Calculated properties

Compound	Space group	Case	Functional	Remark	Result
tetragonal Ca2RuIr3Si4	P-4m2, No. 115	neutral native ruthenium interstitial (Ru(i)), 40-atom supercell, referenced to the pure elements	HSE06 hybrid DFT	doubtful: it includes the strain energy of another functional's geometry	ΔEf 2.63 eV
orthorhombic Sr2PdO4	Pbam, No. 55	-	MACE-MPA-0+D3(BJ) (machine-learned potential)	-	volume 14.1 Å3/atom
orthorhombic Ge3C2	Imm2, No. 44	neutral carbon vacancy (V(C)) (site 2 of 2), 30-atom simulation cell, Ge-rich chemical potentials	r2SCAN meta-GGA	-	ΔEf 2.99 eV
triclinic HgZnSe2	P1, No. 1	neutral selenium vacancy (V(Se)) (site 3 of 4), 32-atom supercell, referenced to the pure elements	DFT (PBEsol)	-	ΔEf 1.76 eV
monoclinic Ti4Ru6Bi2SbAs	Cm, No. 8	-	r2SCAN meta-GGA	-	volume 16.9 Å3/atom
trigonal Al4N2PAs	P3m1, No. 156	neutral nitrogen vacancy (V(N)) (site 2 of 2), 32-atom supercell, referenced to the pure elements	HSE06 hybrid DFT	doubtful: it includes the strain energy of another functional's geometry	ΔEf 3.72 eV
monoclinic ZnAl4O7	C2/c, No. 15	neutral interstitial hydrogen (H(i)), 48-atom supercell, referenced to the pure elements	DFT-LDA	doubtful: it includes the strain energy of another functional's geometry	ΔEf 1.84 eV
rhombohedral SrZrPI	R3m, No. 160	-	r2SCAN meta-GGA	-	density of states N(E) averaged over approximately EF ± 0.2 eV 0.378 states/eV per atom; mean carrier speed at the Fermi energy 1.578 10⁵ m/s
tetragonal hafnium zirconate	I41/a, No. 88	-	LAK	-	volume 11.5 Å3/atom
tetragonal PdAuAgIn	P42/mmc, No. 131	neutral indium vacancy (V(In)), calculated in a cell of 32 atoms	r2SCAN meta-GGA	-	density of states N(E) averaged over approximately EF ± 0.4 eV 0.330 states/eV per atom
cubic Fr2RbBiF6	Fm-3m, No. 225	neutral rubidium on the francium site (Rb(Fr)), 40-atom supercell, referenced to the pure elements	HSE06 hybrid DFT	doubtful: it includes the strain energy of another functional's geometry	ΔEf 0.10 eV
hexagonal YZn2Ga	P63/mmc, No. 194	(10-10) facet, film 3.7 angstroms in thickness	DFT (PBEsol)	-	vacuum work function 3.47 eV
Ta3NbC5	Cm	-	r2SCAN meta-GGA	-	mass density 10.60 g/cc; mean nearest-neighbour (NN) spacing 2.153 Å; unit-cell parameter a 9.973 Å; b-axis length 4.378 Å; unit cell dimension c 7.052 Å; interaxial angle β in the conventional cell 134.9 °
monoclinic Mg3Cd2Zn3Se8	Pm, No. 6	mercury substitutional on zinc (Hg(Zn)) (site 2 of 3), 1 of 6 replaced	HSE12s	-	theoretical width of the largest electronic gap close to EF 2.196 eV; theoretical HOMO-LUMO gap 2.196 eV
laitakarite (Bi4Se3)	R-3m	Cr substituting for Bi (6-fold site), 1 in 16	r²SCAN+rVV10	doubtful: the moment doesn't fit the electron count, so bands are partly filled on this k-mesh	net spin magnetisation per cell 3.438 Bohr magnetons; highest spin magnetic moment among all atomic sites 3.437 Bohr magnetons
orthorhombic Cd4SSe3	Amm2, No. 38	-	r2SCAN meta-GGA	-	unit-cell parameter a 4.292 Å; b-axis length 8.587 Å; unit cell dimension c 12.13 Å